DFT results

Crystal; Symmetry; Case; Theory; Remark; Result
PtCu4 intermetallic; #87; -; EAM (force field); -; "elastic constant C44 85.26 GPa; Poisson's ratio (Hill average) 0.339; longitudinal speed of sound in a polycrystal 4.240 km/s; transverse speed of sound in a polycrystal 2.094 km/s; elastic Debye temperature 308.0 K"
Fe5NiGa2 intermetallic; #139; under biaxial strain of -3% in the (100) plane; PBEsol+DMFT; -; "largest lasting moment of a d shell in the paramagnet 1.743 μB; largest instantaneous moment of a d shell 2.298 μB"
Ta2Mo3Ni; R-3m; on the lattice of Ta2V3Ni; PBEsol; -; "resistivity from phonons at 300 K (in the basal plane) 43.61 μΩ cm; resistivity from phonons at 300 K (along c) 48.64 μΩ cm; electron-phonon coupling constant λ 0.836; electrons' mean free path at 300 K 2.194 nm"
Al2ZnGeO6; #164; -; BEEF-vdW; -; volume 11.5 Å³/atom
MgFeNi2C (magnesium iron nickel carbide); #123; uniaxial strain ε = -1% along [100]; PBEsol; -; "density of states within about 0.2 eV of the Fermi level 0.492 states/eV per atom; spin polarisation near the Fermi level -14.21 %; largest spin moment on one atom 0.342 μB; energy relative to the unstrained cell 1.129 meV/atom; uniaxial stress, positive in tension -3.519 GPa"
TiPtPd2 intermetallic; #63; -; LAK; doubtful: it includes the strain energy of another functional's geometry; energy of formation -0.65 eV/atom
Pd2CuSn intermetallic; #123; -; r2SCAN; -; "resistivity times mean free path, ρλ (in the basal plane) 13.23 10⁻¹⁶ Ω m²; resistivity times mean free path, ρλ (along c) 7.139 10⁻¹⁶ Ω m²"
TiMg2GeO6; #12; -; WC; -; energy of formation -2.54 eV/atom
K2SiH6; #225; -; r²SCAN0; -; calculated smallest direct gap 4.580 eV
VWCSi; #25; -; PET-MAD-S 1.6 (machine-learned potential); -; lowest optical phonon at the zone centre (negative if imaginary) 164.1 cm⁻¹
PdGeSi; #107; -; HSE06; -; volume 15.6 Å³/atom
ordered In0.2Ga0.8As; #160; -; GFN1-xTB (tight binding); -; lowest optical phonon at the zone centre (negative if imaginary) 22.68 cm⁻¹